DFT results

mBEEF gives a Zn2CdSe3(010) slab in Cc (thickness t = 6.1 Å) a conduction band minimum below the vacuum level of 3.82 eV.
optB86b-vdW predicts that a free-standing 2D crystal of VPO5 in P4/nmm (1 ML) has a conduction band minimum below the vacuum level of 6.15 eV.
r2SCAN gives a HgCdBeTe3(010) slab in Cm (thickness t = 4.3 Å) a conduction band minimum below the vacuum level of 3.36 eV.
r2SCAN gives the (10-10) surface of CaCuBi in P63mc (8.0 Å film) a conduction band minimum below the vacuum level of 3.58 eV.